DFT results

HSEsol run on MgGe2HfO5 (space group P3m1, #156) finished: calculated smallest direct gap = 1.990 eV
PET-OMat-S (machine-learned potential) run on TaRu2Al (space group P4/mmm, #123), [100]–[001] shear strain: +5.4% finished: lowest zone-center optical phonon frequency (negative if imaginary) = 124.5 cm-1
PBEsol run on ZrPdSi2 (space group Pmc21, #26) finished: V/N = 15.9 A^3/atom
PBE run on CdAs2O6 (space group P-31m, #162), with the lattice vectors of MnAs2O6 finished: calculated band gap = 2.27 eV